First-principles data

orthorhombic TiHf2NbO8 in Cmm2 was studied in vdW-DF2 (remark: doubtful), where its mean density of states in a window of roughly ±0.4 eV centred on EF equals 0.320 states/eV per atom and its spin polarisation in the vicinity of the Fermi level equals 56.70 %.